PBE0-D3(BJ)//ωB97X-D3(BJ) predicts that the gas-phase conversion of Rh(CH₂CHCH₂)(CO)₂ to RhBr(CO)₂ via protonolysis by HBr with release of CH₃CHCH₂ (remark: the same calculation in ωB97M-V missed its lab check on activation energies) has an activation enthalpy at 298 K (from separated reactants, singlet path) of 32.1 kJ/mol.
PW6B95-D3(BJ)//ωB97X-D3(BJ) predicts that the gas-phase conversion of TaBr₅ to Ta(CH₃CH₂O)Br₄ via protonolysis by CH₃CH₂OH with release of HBr (remark: the same calculation in ωB97M-V missed its lab check on activation energies) has an activation enthalpy at 298 K (from separated reactants, singlet path) of -9.9 kJ/mol.
r2SCAN-D4//ωB97X-D3(BJ) predicts that the gas-phase conversion of In(CH₃)₂F to In(CH₃)F₂ via protonolysis by HF with release of CH₄ (remark: the same calculation in ωB97M-V missed its lab check on activation energies) has an activation enthalpy at 298 K (from separated reactants, singlet path) of 10.0 kJ/mol.
CCSD(T)//ωB97X-D3(BJ) predicts that the vapor-phase conversion of GeH₄ and TiCl₄ into GeH₃Cl and TiHCl₃ by exchange of ligands (remark: not checked against measurements; its basis overbinds saddles with such heavy atoms, so the barrier is probably too low) has an activation enthalpy at 298 K (from separated reactants, singlet path) of 146.7 kJ/mol.
r2SCAN-D4//ωB97X-D3(BJ) gives the gas-phase protolysis TiHCpCl2 + H2 → TiH2CpCl + HCl (remark: the same calculation in ωB97M-V missed its lab check on activation energies; the saddle lies below the separated products) an activation enthalpy at 298 K (from separated reactants, singlet path) of 176.0 kJ/mol.
PBE0-D3(BJ)//ωB97X-D3(BJ) (ωB97X-V for some structures) gives the gas-phase conversion of RuF₅ to Ru(OOH)F₄ via protonolysis by H₂O₂ with release of HF (remark: the same calculation in ωB97M-V missed its lab check on activation energies) an activation enthalpy at 298 K (from separated reactants, quartet path) of -15.0 kJ/mol.
CCSD(T)//ωB97X-D3(BJ) gives the gas-phase conversion of SiCl(CH₃)₃ to Si(CH₃)₃(SCH₃) via protonolysis by CH₃SH with release of HCl (remark: the same calculation in ωB97M-V missed its lab check on activation energies) an activation enthalpy at 298 K (from separated reactants, singlet path) of 142.9 kJ/mol.
ωB97M-V//ωB97X-D3(BJ) gives the gas-phase conversion of Ta(CH₃)₃Cl₂ to Ta(CH₃)₂Cl₃ via protonolysis by HCl with release of CH₄ (remark: this method missed its lab check on activation energies) an activation enthalpy at 298 K (from separated reactants, singlet path) of 31.3 kJ/mol.